inverse trirutile WCr2O6 (P4_2/mnm, tetragonal), (100) face, 4.6 Å film by HSE (remark: not the ground state) → electron affinity 4.6 eV
PbZrO4 (I4_1/a, tetragonal), (110) face, 7.4 Å film by SOGGA → electron affinity 5.1 eV
YO2 (C2/m, monoclinic), (010) face, 7.4 Å film by GGA-PBEsol → electron affinity 1.4 eV
Cu2AlBSe4 (I-4), (100) surface, 10.8 Å film by r²SCAN → electron affinity 5.1 eV
AuK5I4 (I4/mmm, tetragonal), (110) face, 13.9 Å film by HSE → electron affinity 1.8 eV
AlGaNSb (Cc, monoclinic), (010) face, 7.5 Å film by LDA → electron affinity 4.1 eV
Ba2Se3 (I4_1md, tetragonal), (110) face, 6.4 Å film by r²SCAN → electron affinity 2.8 eV
MnSbSe2Br (Pnma, orthorhombic), (010) face, 7.9 Å film by GGA-PBEsol (remark: not the ground state) → electron affinity 4.4 eV
In2TeSe (P6_3mc, hexagonal), 2D form, 2 layers by rev-vdW-DF2 (remark: doubtful) → electron affinity 5.1 eV
Al3GaN2P2 (P3m1, trigonal), (11-20) face, 7.0 Å film by r²SCAN+rVV10 → electron affinity 3.7 eV
InCaClBr2 (Cmcm, orthorhombic), (100) face, 8.5 Å film by HSE → electron affinity 2.6 eV
AgBaF5 (P-1, triclinic), (100) face, 8.3 Å film by HSE → electron affinity 5.2 eV